crystal; symmetry; system; method; remark; result
α-cristobalite SiO2(101) with a single-silanol density of 4.9 nm⁻²; -; "band of the antisymmetric Hf-O stretch of OH bonded to Hf (mixed with the bend of OH bonded to Hf; one mode per cell) at the reacting site before the step O-Hf(C5H5)(OH)2* + H2O → O-Hf(OH)3* + CpH (earlier: HfCp(NMe2)3 binds at O-H and loses NMe2 as HNMe2, then H2O replaces the grafted group's NMe2 with OH, releasing HNMe2 (twice)), lateral cell size 1.6 nm²"; GGA-PBEsol; -; mean length of the stretching bonds 1.977 Å
diamond cubic elemental silicon; -; defect pair of substitutional Sn and substitutional Pt, charge +1, spin 1/2, about Cs symmetry, nucleus: Si with 4 Si at 2.35 Å, 3.76 Å from the atom with the most spin, mean of 2 alike; r2SCAN on HSE06 geometries; -; net spin on the atom (in its Voronoi cell) 0.029 electrons
adsorbate-free Cu(100) surface; -; ordered monolayer of the alcohol C8H18O (R-OH → RO* + ½ H2, R = octyl), areal density 3.94 nm⁻², 1-molecule supercell; rev-vdW-DF2; not checked against measurements; "reaction energy per molecule (from the uncoated surface and the gas, negative if favourable) -1.00 eV; reaction energy per area (from the uncoated surface and the gas, negative if favourable) -4.0 eV/nm²; work function of the uncoated surface 4.82 eV"
m-hafnium dioxide; -; Cu dopant on a Hf site, off-site Cu, q = -2, total spin moment 1 μ_B; r²SCAN; -; "on-site force constant of Cu (softest direction) 4.3 eV/Å²; on-site force constant of Cu (intermediate direction) 14.5 eV/Å²; on-site force constant of Cu (stiffest direction) 19.4 eV/Å²"
diamond-cubic Ge; Fd-3m; Cr on Ge's site, at the measured lattice, charge -1, spin 3/2, about C3v symmetry, nucleus: Ge with 4 Ge at 2.43 to 2.46 Å, 3.96 Å from the atom with the most spin, mean of 3 alike; r2SCAN on HSE06 geometries; "may be spin-contaminated; sensitive to the k-mesh; rough, as it's sensitive to the k-mesh; the isotropic part lacks core polarization"; "isotropic ⁷³Ge hyperfine coupling a -2.97 MHz; axial ⁷³Ge hyperfine coupling b (A∥ = a + 2b) 0.11 MHz"
•Ga≡N3 defect near the interface of SiO2 on polar-face GaN; -; 0.7 Å into the GaN from interface 1, the Ga face, (0001), of GaN against SiO2, total charge 0, reaction: among the atoms of Ga-H + H2O, a step that breaks Ga-H and O-H and forms Ga-O, Ga-H and H-H; r²SCAN; "one path at one site in one model; not checked against measurements"; reaction energy (final less initial state) 0.93 eV
the second intermediate in the aqueous cleavage of the Si-N bond of Si(OSiH3)3-NHSiH3 (a cluster model of silicon oxynitride) by F⁻ with NH4⁺; -; "3 further explicit waters, etchant at 1 mol/L, its parts already together, associative path; at this point: adduct"; B3LYP-D4/C-PCM; -; "Si-N distance (bond to the leaving group) 1.942 Å; Si-F distance (new bond) 1.732 Å; angle between the new bond and the bond to the leaving group 179 degrees"
(2×2)-O_hcp/Ru(0001) at θ_O = 0.25; -; "C atom (bonded to 3 H and Si; C-Si 1.86 Å; one of 2 alike) of intact adsorbed SiMe3(NMe2), areal coverage of 0.99 per square nanometer"; r2SCAN ΔSCF on r2SCAN+rVV10 geometries; "not checked against measurements; the hole is probably overscreened in this small cell"; core-level C 1s binding-energy shift (relative to C bonded to 3 H and Si in gaseous SiMe3(NMe2), after adding the adsorbate-free surface's work function) -0.14 eV
N vacancy near the interface of SiO2 on Si3N4 (model 2); -; 1.2 Å into the a-Si3N4 layer from interface 2, bonded to 3 Si, E_F at E_V(a-Si3N4), reference: N2 molecules; r²SCAN; "one site in one model; the defect moves or rebonds away from this site; not checked against measurements"; formation energy (charge +1) 2.69 eV
amorphous gallium zinc oxide with an atomic Ga:Zn ratio of 5:1; -; "Ga atom (bonded to 4 O; 1.74 Å from the defect) at an O vacancy holding two H (charge 0; as two H on metals; the missing O was bonded to 3 Ga; nearest metals Ga at 1.7 Å, Ga at 1.9 Å, Ga at 2.0 Å, Ga at 3.2 Å and Zn at 3.2 Å)"; HSE06 on r2SCAN geometries; "such values missed their lab check; a learned potential made the glass; includes a lasting rearrangement of the glass"; quadrupole coupling C_Q of ⁷¹Ga 16.0 MHz
a bilayer of PtSSe (S-Pt-Se from the bottom) on HfS2 in AbC BcA stacking; -; sites lettered from the bottom, anions in capitals, strained to a common lattice; r2SCAN+rVV10; not checked against measurements; "valence band maximum relative to the vacuum above (at 0.25 of the way from Γ to K) -5.712 eV; share of the valence band maximum on layer 1 from the bottom 18 %; share of the valence band maximum on layer 2 from the bottom 82 %; conduction band minimum relative to the vacuum above (at M) -4.436 eV; share of the conduction band minimum on layer 1 from the bottom 99 %; share of the conduction band minimum on layer 2 from the bottom 1 %"
formation of NH2NH* and H* from N2H4* on the Rh(211) slab with Cp preadsorbed at a surface density of 1.7 nm⁻²; -; simulation cell of 1.78 nm² in the surface plane; r2SCAN+rVV10//rev-vdW-DF2; "the same calculation in rev-vdW-DF2 missed its lab check on clean surfaces' barriers; the search may have missed a lower arrangement of the layer; the slab's lower magnetic state isn't used; the clean surface's cell may differ in width"; energy of the transition state less that on the clean surface, both relative to the gas 0.22 eV
amorphous gallium zinc oxide with an atomic Ga:Zn ratio of 1:1; -; "O atom (neighbours Ga at 1.81 Å (which has 4 O), Ga at 1.81 Å (4 O), Zn at 2.07 Å (4 O); 3.29 Å from the defect) at an O vacancy (charge +2; the missing O was bonded to 2 Ga and 1 Zn; nearest metals Ga at 1.6 Å, Ga at 2.0 Å, Zn at 2.0 Å, Zn at 3.0 Å and Zn at 3.4 Å), broadening = 1 eV, energy calibrated to expt. ZnO peak"; LAK with a full core hole on r2SCAN geometries; "such values missed their lab check; a learned potential made the glass; includes a lasting rearrangement of the glass"; "onset of the O K-edge absorption (where the cross-section reaches 0.25 Mb) 532.52 eV; centroid of the O K-edge absorption (over 528 to 548 eV) 538.98 eV; peak energy of the O K-edge absorption (1st of 2 peaks) 536.7 eV; peak energy of the O K-edge absorption (2nd of 2 peaks) 546.2 eV"
amorphous MgSiO3; -; one triplet O2 molecule, at one cell's lowest site, centred 2.33 Å from the nearest atom of the undisturbed glass, closest contact O to O 2.63 Å; r2SCAN+rVV10; "not checked against measurements; a learned potential made the glass; the search can miss sites where the gas takes an electron or reacts"; "solution energy (from the free gas, negative if bound) 0.10 eV; zero-point correction to the solution energy 0.05 eV"
Pca2₁ Hf0.25Zr0.75O2 with 6.25% Si on the cation sites; -; zero external stress, random alloy modelled by one Zr23Hf7Si2O64 SQS; r2SCAN+rVV10; a more distorted form of the stress-free polar phase is lower; "effective coordination number of Si 5.2; mean bond length of Si 1.793 Å; effective coordination number of Zr 6.4; mean bond length of Zr 2.131 Å; effective coordination number of Hf 6.3; mean bond length of Hf 2.109 Å"
hexagonal Ti2AlN; P63/mmc; In dopant on a N site; r²SCAN; not checked against measurements; solution energy (against bulk In and N2) 10.86 eV
cubic boron monoarsenide; F-43m; interstitial H atom, spin magnetic moments of 0 and 1 μB in charge states +1 and 0, respectively; DD-r2SCAN; such values missed their lab check; "vertical emission energy if radiative (electron capture at charge +1) 1.04 eV; vertical photoionization energy (electron release from charge 0) 1.50 eV; vertical emission energy if radiative (hole capture at charge 0) 0.38 eV; vertical photoionization energy (hole release from charge +1) 0.84 eV"
wurtzite GaN; P63mc; In on Ga's site next to interstitial Ga, charge +1; r²SCAN; such values missed their lab check; "initial-state N 1s binding-energy shift from the perfect crystal (one atom 0.2 Å from the defect's centre) 1.02 eV; initial-state N 1s binding-energy shift from the perfect crystal (one atom 3.0 Å from the defect's centre) -0.12 eV; initial-state N 1s binding-energy shift from the perfect crystal (one atom 3.2 Å from the defect's centre, the lower in value of 2 sorts there) 0.07 eV; initial-state N 1s binding-energy shift from the perfect crystal (one atom 3.2 Å from the defect's centre, the higher in value of 2 sorts there) 1.02 eV; initial-state N 1s binding-energy shift from the perfect crystal (one atom 3.3 Å from the defect's centre) 0.26 eV; initial-state N 1s binding-energy shift from the perfect crystal (one atom 3.4 Å from the defect's centre) 0.29 eV"
bare NiSi(010), in the setting Pnma, whose b is the shortest axis; -; Hf atom (bonded to 4 N, and to Si and Ni of the surface) of intact adsorbed Hf(NMe2)4, coverage 0.44 per nm²; PBEsol ΔSCF on r2SCAN+rVV10 geometries; "its lab check passed, but had no case like this; the thin slab distorts; the surface is metastable, as it has a lower form; partly dissociated, with a bond stretched by over 18%; its calibration, in a metal, may not carry over; less sure for a transition metal in a compound"; core-level Hf 4f7/2 binding energy (from the Fermi level, calibrated to one measured line) 15.60 eV
gaseous BMe2(dmae); -; name: (2-dimethylaminoethoxy)dimethylborane; ωB97X-D3(BJ); -; "Hirshfeld charge on the B atom 0.10 e; least positive Hirshfeld charge on one methyl ligand -0.14 e; most positive Hirshfeld charge on one methyl ligand -0.13 e; Hirshfeld charge on the 2-dimethylaminoethoxo ligand 0.16 e"
C-type scandium(III) oxide; -; Fe dopant on a Sc site, lattice site of multiplicity 8 and Wyckoff letter a, bonded to 6 O, bond lengths averaging 2.12 Å; r2SCAN with HSE06 band edges; "not converged with the cell's size; less sure for a partly filled d or f shell; a charge may not be stable; the host's gap may be too narrow; this method missed its lab check"; "transition level above valence band (-1/-2) 5.59 eV; transition level below conduction band (-1/-2) 0.10 eV"
H2O2* dissociation to OOH* and H* on Ir(111) with 1.9 preadsorbed methylcyclopentadienyl groups per nm²; -; simulation cell of 1.61 nm² in the surface plane; r2SCAN+rVV10//rev-vdW-DF2; "the same calculation in rev-vdW-DF2 missed its lab check on clean surfaces' barriers; the clean surface's cell may differ in width"; energy of the transition state less that on the clean surface, both relative to the gas -0.18 eV
baddeleyite (zirconium oxide); -; defect pair of a Ti dopant on a Zr site and a Ge dopant on a Zr site, charge 0, atom: Ge with 6 O at 1.87 to 2.26 Å, part of the defect; HSE06 ΔSCF on r2SCAN geometries; such values missed their lab check; core-level Ge 2p binding-energy shift (relative to Ge on Zr's site at charge 0) -0.09 eV
otherwise clean InSb(110) surface; -; reaction Cl* + H* → HCl(g) (recombinative desorption) at two top atoms that face each other across a trough (In-Cl and Sb-H), 1.80 nm² slab cell; HSE06-D3(BJ)//r2SCAN+rVV10; r2SCAN+rVV10 missed its lab check on barriers; "activation barrier 0.47 eV; reverse barrier (from the adsorbed products) 0.17 eV; overall barrier (largest rise from any state to a later one, desorption included) 0.80 eV"
wurtzite aluminium nitride; -; defect pair of a N interstitial and a Si dopant on an Al site, charge +1, spin 1/2, about Cs symmetry, nucleus: Al with 4 N at 1.87 to 1.88 Å, 3.7 Å from the atom with the most spin, mean of 2 alike; PBEsol on HSE06 geometries; the isotropic part lacks core polarization; "isotropic ²⁷Al hyperfine coupling a 4.76 MHz; axial ²⁷Al hyperfine coupling b (A∥ = a + 2b) 0.60 MHz"
Pd2Al3; P-3m1; free-standing 1.48 nm thick (11-20) film, 7 atomic layers, 300 K, current along [0001]; r²SCAN; not checked against measurements; "ballistic conductance per width (Fermi level shifted by -0.2 eV) 10.1 G₀/nm; ballistic conductance per width (Fermi level shifted by -0.1 eV) 10.1 G₀/nm; ballistic conductance per width (Fermi level shifted by +0.1 eV) 9.45 G₀/nm; ballistic conductance per width (Fermi level shifted by +0.2 eV) 9.17 G₀/nm"
added molybdenum atom in amorphous SiOₓ at x = 1.75; -; charge state +3, averaged over the lowest-energy site in each cell; r²SCAN; the glass is a bond-switching model; net spin moment 3 μB
the reaction MoO2Cl2* → MoOCl2* + O* on Si-terminated tetragonal MoSi2(112) precovered with 4.0 N(CH3)2 per nm²; -; 1.24 nm² cell; harmonic transition-state theory on rev-vdW-DF2; "this method missed its lab check on clean surfaces' barriers; the surface itself rearranges; it may split as it lands; may be too fast, as any rise to the separated fragments isn't counted"; "log10 of the forward rate constant in s⁻¹ (200 °C) 10.1; log10 of the forward rate constant in s⁻¹ (300 °C) 10.6; log10 of the forward rate constant in s⁻¹ (400 °C) 11.0"
bare GaAs(110); -; band of the antisymmetric deformation of CH3 bonded to N (3 modes per cell) at the reacting site after the step SiMe3(NMe2) → SiMe3* + NMe2*, 1.4 nm² cell; GGA-PBEsol; "not checked against measurements; the product may have lower forms"; infrared intensity (per cell, field normal to the surface) 2.9 km/mol
amorphous indium zinc oxide with an atomic In:Zn ratio of 1:1; -; "O atom (bonded to 3 In; to 3 In and 1 Zn without the defect; 2.98 Å from the defect) at an O vacancy with one H 2.2 Å away (charge -1; as H on metal; the missing O was bonded to 2 In and 1 Zn; the metals nearest to the vacant site are In at 1.6 Å, In at 1.8 Å, Zn at 2.3 Å, In at 3.2 Å and In at 3.3 Å)"; LAK on r2SCAN geometries; "such values missed their lab check; a learned potential made the glass; the structure isn't a minimum in HSE06; it may ionize in a larger cell; metals trap two of the electrons, and in HSE06 such forms are almost never as stable as charge +1"; quadrupole coupling C_Q of ¹⁷O 4.29 MHz
gas-phase reaction of Cp2WH2 with TiCl4 to give Cp2W(H)Cl and TiHCl3; -; -; PBE0-D3(BJ)//ωB97X-D3(BJ); "not checked against measurements; the saddle lies below the separated products"; activation enthalpy at 298 K (from separated reactants, singlet path) 77.4 kJ/mol
gas-phase Ir(Me-amd)(CO)2 + O -> Ir(CH3NC(CH3)NCH2)(CO)2 + OH; -; Me-amd: N,N'-dimethylacetamidinate; transition-state theory with Eckart tunneling on PW6B95-D3(BJ)//ωB97X-D3(BJ); "not checked against measurements; in ωB97M-V at 300 °C it's limited by collisions, so only an upper bound; overstated, as the saddle lies below the reactants; the pair may be trapped as a complex"; "log10 of the rate constant in cm³ molecule⁻¹ s⁻¹ (100 °C, high-pressure limit) -9.2; log10 of the rate constant in cm³ molecule⁻¹ s⁻¹ (200 °C, high-pressure limit) -9.2; log10 of the rate constant in cm³ molecule⁻¹ s⁻¹ (300 °C, high-pressure limit) -9.2; log10 of the rate constant in cm³ molecule⁻¹ s⁻¹ (400 °C, high-pressure limit) -9.4"